DFT results

reaction of [Cu(H2O)4]⁺ with C2H4NO2⁻ in water yielding dissolved [Cu(C2H4NO2)(H2O)] plus 3 H2O, ligand, in any protonation state: glycinate | LC-ωPBE-D3(BJ)/SMD//B3LYP-D4 with no outer waters (remark: the same calculation in ωB97M-V/SMD missed its lab check; the method's mean absolute error on like measurements is 8.8 log units) | base-10 logarithm of the binding constant K at 25 °C 13.6
aqueous complexation reaction Cd(NO3)(H2O)5⁺ + NO3⁻ = Cd(NO3)2(H2O)4⁰ + H2O, ligand, in any protonation state: nitrate | DLPNO-CCSD(T)/CBS//B3LYP-D4 plus ωB97M-V/SMD solvation with no outer waters (remark: the same calculation in ωB97M-V/SMD missed its lab check; the method's mean absolute error on like measurements is 9.5 log units) | base-10 logarithm of the binding constant K at 25 °C 1.3
anation of [Ru(H2O)6]³⁺ by C2H2N3⁻ in aqueous medium to yield [Ru(C2H3N3)(OH)(H2O)4]²⁺ and H2O, ligand, in any protonation state: 1,2,3-triazole | PBE0-D3(BJ)/SMD//B3LYP-D4 with no outer waters (remark: the same calculation in ωB97M-V/SMD missed its lab check; the method's mean absolute error on like measurements is 8.8 log units) | base-10 logarithm of the binding constant K at 25 °C 30.6
aqueous-phase ligand exchange [Cu(C3H2O4)(H2O)3] + C3H2O4²⁻ → [Cu(C3H2O4)2(H2O)]²⁻ + 2 H2O, ligand, in any protonation state: malonate | PBE0-D3(BJ)/SMD//B3LYP-D4 with no outer waters (remark: the same calculation in ωB97M-V/SMD missed its lab check; the method's mean absolute error on like measurements is 8.8 log units) | base-10 logarithm of the binding constant K at 25 °C 12.6
the aqueous equilibrium [Sc(H2O)7]³⁺ + C5H7O2⁻ ⇌ [Sc(C5H7O2)(H2O)5]²⁺ + 2 H2O, ligand, in any protonation state: acetylacetonate | r2SCAN-D4/SMD//B3LYP-D4 with no outer waters (remark: the same calculation in ωB97M-V/SMD missed its lab check; the method's mean absolute error on like measurements is 8.8 log units) | base-10 logarithm of the binding constant K at 25 °C 21.6
aqueous reaction of [Ag(NH2OH)(H2O)3]⁺ with NH2OH to form [Ag(NH2OH)2(H2O)]⁺ and 2 H2O, ligand, in any protonation state: hydroxylamine | ωB97M-V/C-PCM//B3LYP-D4 with no outer waters (remark: the same calculation in ωB97M-V/SMD missed its lab check) | base-10 logarithm of the binding constant K at 25 °C 1.6
stepwise complex formation reaction [VF(H2O)5]²⁺ + F⁻ ⇌ [VF2(H2O)4]⁺ + H2O in aqueous medium | PBE0-D3(BJ)/SMD//B3LYP-D4 with 12 explicit outer waters (remark: the same calculation in ωB97M-V/SMD missed its lab check; the method's mean absolute error on like measurements is 2.2 log units) | base-10 logarithm of the binding constant K at 25 °C 5.8
the aqueous equilibrium [Fe(H2O)6]³⁺ + C3H6NO2⁻ ⇌ [Fe(C3H7NO2)(OH)(H2O)4]²⁺ + H2O, ligand, in any protonation state: β-alaninate | LC-ωPBE-D3(BJ)/SMD//B3LYP-D4 with no outer waters (remark: the same calculation in ωB97M-V/SMD missed its lab check; the method's mean absolute error on like measurements is 8.8 log units) | base-10 logarithm of the binding constant K at 25 °C 26.5
reaction of [Co(H2O)6]²⁺ with C2H6O2 in water to give [Co(C2H6O2)(H2O)4]²⁺ and 2 H2O, ligand, in any protonation state: ethylene glycol | ωB97M-V/C-PCM//B3LYP-D4 with no outer waters (remark: the same calculation in ωB97M-V/SMD missed its lab check) | base-10 logarithm of the binding constant K at 25 °C 0.4
[Zn(NH3)(H2O)5]²⁺(aq) + NH3(aq) ⇌ [Zn(NH3)2(H2O)4]²⁺(aq) + H2O | ωB97M-V/SMD//B3LYP-D4 with 12 explicit outer waters (remark: this method missed its lab check; the method's mean absolute error on like measurements is 1.8 log units) | base-10 logarithm of the binding constant K at 25 °C 3.4 | ΔG°_rxn(25 °C) -19.2 kJ mol⁻¹
aqueous equilibrium [Cr(H2O)6]³⁺ + C2H4O7P2⁴⁻ ⇌ [Cr(C2H4O7P2)(H2O)4]⁻ + 2 H2O, ligand, in any protonation state: 1-hydroxyethane-1,1-diphosphonate | r2SCAN-D4/SMD//B3LYP-D4 with 12 explicit outer waters (remark: the same calculation in ωB97M-V/SMD missed its lab check; the method's mean absolute error on like measurements is 1.9 log units) | base-10 logarithm of the binding constant K at 25 °C 21.2
[Fe(H2O)6]^3+ + C2H2O2S^2- = [Fe(C2H2O2S)(H2O)4]^+ + 2 H2O (aqueous), ligand, in any protonation state: thioglycolate | ωB97M-V/SMD//B3LYP-D4 with 12 explicit outer waters (remark: this method missed its lab check; the method's mean absolute error on like measurements is 1.8 log units; a ligand is largely a radical, so the oxidation state is only formal) | base-10 logarithm of the binding constant K at 25 °C 16.9 | ΔG°_rxn(25 °C) -96.6 kJ mol⁻¹